DFT results

According to r2SCAN+rVV10 with independent particles and G0W0's gap, Nb3TeI7 [P3m1] (gap: G0W0, wavelength: 1064, thickness: 500) has a spread of the onset of absorption between polarisations of 0.05 eV and an electronic permittivity by independent particles of 9.00.